Simulation summary

* single Pt adatom on monolayer MoSe2, unreacted with the surface: rev-vdW-DF2 (remark: the same calculation in r2SCAN+rVV10 missed its lab check; the program warned about an electronic state) −E_ads, relative to the free atom (positive for stable adsorption) 2.94 eV